When gaseous Si(OH)2(OEt)2 (name: diethoxydihydroxysilane) is calculated with binary-encounter-Bethe (BEB) theory on G0W0 levels//ωB97X-D3(BJ) (remark: not checked against measurements), the peak position of the electron-impact ionization cross section is 83 eV.
We ran binary-encounter-Bethe (BEB) theory on G0W0 levels//ωB97X-D3(BJ) on gaseous BF(NH2) (name: amidofluoroboron) (remark: not checked against measurements) and found that its peak position of the electron-impact ionization cross section is 88 eV.
When gaseous benzotriazole is calculated with binary-encounter-Bethe (BEB) theory on G0W0 levels//ωB97X-D3(BJ) (remark: not checked against measurements), the peak position of the electron-impact ionization cross section is 77 eV.
When gaseous Hhfac (name: hexafluoroacetylacetone (enol)) is calculated with binary-encounter-Bethe (BEB) theory on G0W0 levels//ωB97X-D3(BJ) (remark: not checked against measurements), the peak position of the electron-impact ionization cross section is 108 eV.
We ran binary-encounter-Bethe (BEB) theory on G0W0 levels//ωB97X-D3(BJ) on gaseous SiCl3(OMe) (name: trichloro(methoxy)silane) (remark: not checked against measurements) and found that its peak position of the electron-impact ionization cross section is 74 eV.
When gaseous SnMeI (name: iodo(methyl)tin) is calculated with binary-encounter-Bethe (BEB) theory on G0W0 levels//ωB97X-D3(BJ) (remark: not checked against measurements), the peak position of the electron-impact ionization cross section is 54 eV.
When gaseous AlBr3 (name: aluminium tribromide) is calculated with binary-encounter-Bethe (BEB) theory on G0W0 levels//ωB97X-D3(BJ) (remark: not checked against measurements), the peak position of the electron-impact ionization cross section is 60 eV.
We ran binary-encounter-Bethe (BEB) theory on G0W0 levels//ωB97X-D3(BJ) on gaseous HCNH (name: iminomethyl radical) (remark: not checked against measurements) and found that its peak position of the electron-impact ionization cross section is 78 eV.
When gaseous CF3CH2 (name: 2,2,2-trifluoroethyl radical) is calculated with binary-encounter-Bethe (BEB) theory on G0W0 levels//ωB97X-D3(BJ) (remark: not checked against measurements), the peak position of the electron-impact ionization cross section is 106 eV.
When gaseous GeCl3(NiPr2) (name: trichloro(diisopropylamino)germane) is calculated with binary-encounter-Bethe (BEB) theory on G0W0 levels//ωB97X-D3(BJ) (remark: not checked against measurements), the peak position of the electron-impact ionization cross section is 72 eV.
When gaseous GaMe2(NEtMe) (name: (ethylmethylamido)dimethylgallium) is calculated with binary-encounter-Bethe (BEB) theory on G0W0 levels//ωB97X-D3(BJ) (remark: not checked against measurements), the peak position of the electron-impact ionization cross section is 74 eV.
When gaseous GaMe2(CH2tBu) (name: dimethyl(neopentyl)gallium) is calculated with binary-encounter-Bethe (BEB) theory on G0W0 levels//ωB97X-D3(BJ) (remark: not checked against measurements), the peak position of the electron-impact ionization cross section is 72 eV.
We ran binary-encounter-Bethe (BEB) theory on G0W0 levels//ωB97X-D3(BJ) on gaseous AsMe2(NCO) (name: (isocyanato)dimethylarsine) (remark: not checked against measurements) and found that its peak position of the electron-impact ionization cross section is 76 eV.
When gaseous SiMe2(OH)2 (name: dihydroxydimethylsilane) is calculated with binary-encounter-Bethe (BEB) theory on G0W0 levels//ωB97X-D3(BJ) (remark: not checked against measurements), the peak position of the electron-impact ionization cross section is 79 eV.
We ran binary-encounter-Bethe (BEB) theory on G0W0 levels//ωB97X-D3(BJ) on gaseous SbO2F (name: fluorodioxoantimony) (remark: not checked against measurements) and found that its peak position of the electron-impact ionization cross section is 92 eV.
When gaseous SiMe3I (name: iodotrimethylsilane) is calculated with binary-encounter-Bethe (BEB) theory on G0W0 levels//ωB97X-D3(BJ) (remark: not checked against measurements), the peak position of the electron-impact ionization cross section is 63 eV.